First-principles data

At the RPBE level, pseudomorphic vanadium on nickel (110) (remark: the same calculation in r2SCAN+rVV10 missed its lab check on wetting; the program warned about an electronic state) shows an energy per atom to add monolayer 2 from the unstrained bulk metal of 0.15 eV and an energy per atom to add monolayer 3 from the unstrained bulk metal of 0.13 eV.
According to LC-ωPBE-D3(BJ)/SMD//B3LYP-D4, the aqueous cleavage of the Si-O bond of Si(OSiH3)(OH)2-OSiH3 (a cluster model of SiO2) by H2O2 (keeping its O-O bond) (3 further explicit waters, etchant at 1 mol/L, associative path) (remark: this method missed its lab check) has a Gibbs energy of the reactant complex relative to the separated reactants (25 °C) of 23.8 kJ/mol, a Gibbs energy of the first transition state relative to the separated reactants (Si-O forms and H transfer, 25 °C) of 74.4 kJ/mol, a Gibbs energy of the first intermediate relative to the separated reactants (adduct, 25 °C) of 70.5 kJ/mol, a Gibbs energy of the second transition state relative to the separated reactants (H transfer, 25 °C) of 83.5 kJ/mol, a Gibbs energy of the second intermediate relative to the separated reactants (adduct, 25 °C) of 82.7 kJ/mol and a Gibbs energy of the third transition state relative to the separated reactants (Si-O breaks, 25 °C) of 87.7 kJ/mol.
According to PBEsol ΔSCF on r2SCAN+rVV10 geometries, a surface N atom (bonded to 2 H and Si, and to Ir of the adsorbate; 0.3 Å above the adsorbate-free surface's top heavy atom) beside the adsorbed product of the step N-H* + Ir(acac)3 → N-Ir(acac)2* + Hacac on NH<sub>2</sub>- and NH-covered beta-phase Si<sub>3</sub>N<sub>4</sub>(0001) (6.0 and 6.0 per nm², respectively) (coverage = 0.67/nm2) (remark: its lab check passed, but had no case like this; the product may have lower forms) has a core-level N 1s binding energy (from the vacuum level of the adsorbate-free surface, calibrated to one measured line) of 403.44 eV and a core-level N 1s binding-energy shift (relative to the substrate's own line) of 2.88 eV.
At the PBEsol on rescaled r2SCAN geometries level, a free-standing 0.92 nm diameter [10-10] nanowire of MoP (P-6m2) (26 atoms per repeat, as Mo13P13) (remark: functionals differ widely on its moments) shows a density of states at the Fermi level of 0.670 states/(eV atom).
According to r2SCAN+rVV10, a surface Ru atom (bonded to 6 Al and 4 Ru, and to 2 Cl of the adsorbate; 0.2 Å above the adsorbate-free surface's top heavy atom) beside reacted InCl3 (split into ClIn (on Ru) and 2 × Cl (on Al and Ru)) on clean RuAl(110) slab (coverage = 1.00/nm2) (remark: other products may be lower) has a shortest bond length Ru-Al of 2.62 Å, a longest bond length Ru-Al of 2.71 Å, a shortest bond length Ru-Ru of 2.89 Å, a longest bond length Ru-Ru of 3.12 Å, a shortest bond length Ru-Cl (to the adsorbate) of 2.49 Å and a longest bond length Ru-Cl (to the adsorbate) of 2.51 Å.
At the optB88-vdW//rev-vdW-DF2 level, the formation of Ir(CH<sub>3</sub>C(O)CC(CH<sub>3</sub>)O)(acac)* and OH* from Ir(acac)2* and O* on Ir(211) (acac: acetylacetonate) (remark: the same calculation in rev-vdW-DF2 missed its lab check; the barrier may be too low, as DFT didn't follow the whole path; the barrier may be far too high, as the path may not begin at the reactant's lowest pose) shows an activation barrier from the separately adsorbed reactants of 2.11 eV.
At the PBE0-D3(BJ)//ωB97X-D3(BJ) level, an intermediate of the gas-phase ligand exchange Cu(iPr-amd) + Al(CH3)3 → Cu(CH3) + Al(iPr-amd)(CH3)2 (singlet, with both the old and the new bonds; iPr-amd: N,N'-diisopropylacetamidinate) (remark: not checked against measurements) shows an enthalpy at 298 K relative to the separated reactants of -232.1 kJ/mol.
According to ωB97X-D3(BJ), the reactant complex of the gas-phase protolysis Rh(cod)Cp + HCOOH → Rh(HCOO)(cod) + CpH (singlet; cod: 1,5-cyclooctadiene) has a Rh-C distance (bond that the reaction breaks) of 2.20 Å, a Rh-C Mayer bond order (bond that the reaction breaks) of 1.88, a H-O distance (bond that the reaction breaks) of 0.99 Å, a H-O Mayer bond order (bond that the reaction breaks) of 0.87, a Rh-O distance (bond that the reaction forms) of 3.49 Å and a Rh-O Mayer bond order (bond that the reaction forms) of 0.00.
At the HSE level, substitutional Cl (ClC) in diamond (C) (-2 charge state, S = 1/2, symmetry close to Cs) shows a net spin on all the C atoms of 0.80 electrons and a net spin on all the Cl atoms of 0.20 electrons.
According to ωB97M-V/C-PCM//B3LYP-D4, the aqueous cleavage of the Al-O bond of Al(OH)2(H2O)-OSi(OH)3 (a cluster model of a silicate of Al) by acetic acid (3 extra explicit H2O, [etchant] = 1 M, incoming ligand coordinates to the metal first) (remark: this method missed its lab check; the change with temperature is unreliable; the metal has fewer neighbors than in many solids, so may react far more easily than its film; the metal may hold too few waters; ωB97M-V's barriers on metals are below measured ones; forms with a further bridge, which can be much lower, were left out) has a log10 of the Eyring rate per bond in s⁻¹ (80 °C, 1 mol/L of etchant) of 6.0.
At the ωB97M-V//ωB97X-D3(BJ) level, the formation of NF<sub>2</sub>⁻ and neutral NF<sub>2</sub> by electron attachment to gas-phase N<sub>2</sub>F<sub>4</sub> (parent molecule: tetrafluorohydrazine) (remark: not checked against measurements) shows a thermochemical threshold energy at 0 K of -0.27 eV.
According to DD-r2SCAN, Be on C's site in 4H-SiC (P63mc) (on the quasi-cubic site of C, net spin 2 μB at charge +2 and 3 μB at charge +1, in a metastable form at charge +2) (remark: it has rearranged away from the named sites; one charge is never the lowest (negative U); such values missed their lab check) has a vertical emission energy if radiative (electron capture at charge +2) of 1.38 eV and a vertical photoionization energy (hole release from charge +2) of 2.12 eV.
At the r2SCAN+rVV10 level, t-phase ZrO<sub>2</sub> (space group P42/nmc) with 12.5 cation% Al and 12.5 cation% Ta (cell and ions relaxed to zero stress, single Zr<sub>24</sub>Al<sub>4</sub>Ta<sub>4</sub>O<sub>64</sub> SQS cell) (remark: not checked against measurements; the tetragonal cell is distorted, and is tetragonal only on average) shows a shortest edge of the pseudocubic cell of 5.007 Å, a middle edge of the pseudocubic cell of 5.038 Å and a longest edge of the pseudocubic cell of 5.252 Å.
According to HSE06 on r2SCAN geometries, an In atom (neighbours O at 2.11, 2.13, 2.16 and 2.31 Å; nearest metal Zn at 2.77 Å; 2.84 Å from the defect) with the most spin in its sphere at an O vacancy (charge +1; the missing O was bonded to 2 In, 1 Ga and 1 Zn; nearest metals Ga at 1.9 Å, Zn at 2.4 Å, In at 2.7 Å, In at 2.8 Å and Zn at 3.4 Å) in InGaZnO<sub>4</sub> (amorphous, low density, 4.75 g/cm³) (remark: not checked against measurements; a learned potential made the glass; this method's Ga and In couplings were 30 to 70% too small in two measured radicals; the isotropic part lacks core polarization; this form is never the stable one in HSE06) has an isotropic ¹¹⁵In hyperfine coupling of 3012 MHz, a principal ¹¹⁵In hyperfine value (smallest in size) of 2925 MHz, a principal ¹¹⁵In hyperfine value (middle in size) of 2933 MHz and a principal ¹¹⁵In hyperfine value (largest in size) of 3178 MHz.
According to r2SCAN+rVV10//rev-vdW-DF2, Mo(C₆H₆)(CO)₃(a) → Mo(CO)₃(a) + C₆H₆(a) on the molybdenum (110) surface (remark: the same calculation in rev-vdW-DF2 missed its lab check; it probably has a faster way to split; only an estimate, as no saddle converged) has an activation barrier from the adsorbed reactant of 1.13 eV and an energy of the transition state relative to the gas-phase reactant of -4.73 eV.
According to ωB97M(2)//PBE0-D3(BJ), the gas-phase reaction Al(NH2)3 → Al(NH2)2 + NH2 (remark: not checked against measurements; a structure keeps a stray imaginary mode) has a bond dissociation enthalpy at 298 K of 449.4 kJ/mol.